We ran LAK with a full core hole on r2SCAN geometries on an O atom (neighbours Ga at 1.85 Å (which has 4 O), Ga at 1.90 Å (5 O), In at 2.11 Å (5 O); 2.6 Å from the defect) at an O vacancy (charge +2; the missing O was bonded to 3 Ga; nearest metals Ga at 1.8 Å, Ga at 2.1 Å, Ga at 2.8 Å, In at 3.1 Å and Ga at 3.5 Å) in amorphous In-Ga-O with In:Ga = 1:2 (1 eV broadening, energy scale calibrated to ZnO's measured peak) (remark: not checked against measurements; a learned potential made the glass) and found that its peak cross-section of the O K-edge absorption (1st of 2 peaks) is 1.45 Mb and its peak cross-section of the O K-edge absorption (2nd of 2 peaks) is 0.66 Mb. We ran r2SCAN on HSE06 geometries on Ti replacing Zr complexed with interstitial O (Ti_Zr–O_i) in monoclinic zirconium dioxide (charge +1, spin 1/2, about C1 symmetry, nucleus: Zr with 8 O at 2.05 to 2.78 Å, 2.78 Å from the atom with the most spin) and found that its quadrupole coupling eQVzz/h of ⁹¹Zr is -38.6 MHz and its net spin on the atom (in its Voronoi cell) is -0.003 electrons. When the etch step (*Si)GeCl3 + Cl(g) → *Si• + GeCl4(g) (Cl• breaking the last Ge-Si back bond, from the Ge side; once the site has reacted with 2 Cl2) on Cl-terminated Si0.5Ge0.5(100)-(2×1) surface with one Cl per dimer atom (at a site where one Ge atom starts bonded to Cl at 2.17, Cl at 2.18, Cl at 2.19, Si at 2.53 Å, 1.22 nm² cell) is calculated with RPBE//r2SCAN+rVV10 (remark: not checked against measurements; includes the strain of a crowded layer; one random arrangement of the alloy; without the halogen atom's spin-orbit coupling), the adsorption energy before reaction (negative if bound) is -0.11 eV, the reaction energy (from the separated reactants to the separated products) is -5.28 eV and the reaction energy (from the separated reactants to the adsorbed products, before desorption) is -5.08 eV. We ran r2SCAN on HSE06 geometries on Al replacing Hf complexed with Al replacing Hf (Al_Hf–Al_Hf) in HZO [No. 7] (polar orthorhombic phase, Hf and Zr in alternate (001) planes, charge -1, spin 1/2, about C1 symmetry, nucleus: Hf with 7 O at 2.05 to 2.31 Å, 3.61 Å from the atom with the most spin) (remark: this charge is never the stable one) and found that its net spin on the atom (in its Voronoi cell) is 0.001 electrons.